Task: estimate the r²SCAN ΔSCF result for a pair made of sulfur at the carbon position and vanadium at the silicon position in 4H-SiC (4H polytype, charge +3, on the C site with 4 Si at 1.89 Å and the Si site with 4 C at 1.88 to 1.89 Å, atom: V with 4 C at 1.90 to 2.19 Å, 1 S at 2.47 Å and 3 Si at 2.58 to 2.59 Å, part of the defect) (remark: such values missed their lab check, which had only other elements).
Answer: core-level V 2p binding-energy shift relative to vanadium (V, not a vacancy) on Si's site at charge +1 0.72 eV, V 2p shift, initial-state part, referenced to the vanadium (V, not a vacancy) on Si site defect in charge state +1 0.85 eV and ΔE_FS of the V 2p core-level binding-energy shift relative to vanadium (V) on Si's site, q = +1 -0.13 eV